Calculated properties

According to PBEsol+DMFT, CrCu2 [I4/mmm] has a largest lasting moment of a d shell in the paramagnet of 4.086 μB and a largest instantaneous moment of a d shell of 4.210 μB.

According to PBEsol+DMFT, CsVCl₃ [P6₃/mmc, #194] has a largest lasting moment of a d shell in the paramagnet of 2.902 μB and a largest instantaneous moment of a d shell of 2.999 μB.

According to PBEsol+DMFT, RbNaMnF₅ [Pmmm, #47] has a largest lasting moment of a d shell in the paramagnet of 3.910 μB and a largest instantaneous moment of a d shell of 3.961 μB.

According to PBEsol+DMFT, Cu2RhAl3 [P4/mmm] has a largest lasting moment of a d shell in the paramagnet of 0.062 μB, a largest instantaneous moment of a d shell of 1.078 μB and a mass enhancement of the quasiparticles of 1.046.

According to PBEsol+DMFT, CaRhP [P4₂/mmc, #131] has a largest lasting moment of a d shell in the paramagnet of 0.088 μB, a largest instantaneous moment of a d shell of 1.104 μB and a mass enhancement of the quasiparticles of 1.115.

At the PBEsol+DMFT level, MnIrO₄ [P2₁, #4] (same cell size and shape as MnCoO₄) shows a largest lasting moment of a d shell in the paramagnet of 2.921 μB and a largest instantaneous moment of a d shell of 3.136 μB.

According to PBEsol+DMFT, Ti₂CrIr₂CuGa₂ [P4̄m2, #115] has a largest lasting moment of a d shell in the paramagnet of 1.418 μB, a largest instantaneous moment of a d shell of 2.366 μB and a mass enhancement of the quasiparticles of 2.098.

At the PBEsol+DMFT level, FeNi₆Ge [P4/mmm, #123] (+1.6% [001] uniaxial strain) shows a largest lasting moment of a d shell in the paramagnet of 2.574 μB and a largest instantaneous moment of a d shell of 2.787 μB.

According to PBEsol+DMFT, BaCr₄InO₇ [F4̄3m, #216] has a largest lasting moment of a d shell in the paramagnet of 3.306 μB and a largest instantaneous moment of a d shell of 3.474 μB.

At the PBEsol+DMFT level, CrCu₅ [P4/mmm, #123] (remark: not the ground state) shows a largest lasting moment of a d shell in the paramagnet of 0.862 μB, a largest instantaneous moment of a d shell of 2.295 μB and a mass enhancement of the quasiparticles of 1.493.

According to PBEsol+DMFT, VSiP [P4/nmm, #129] has a largest lasting moment of a d shell in the paramagnet of 0.047 μB, a largest instantaneous moment of a d shell of 1.787 μB and a mass enhancement of the quasiparticles of 1.161.

According to PBEsol+DMFT, MnNi₅Ga₄ [P4/mmm, #123] has a largest lasting moment of a d shell in the paramagnet of 3.514 μB and a largest instantaneous moment of a d shell of 3.671 μB.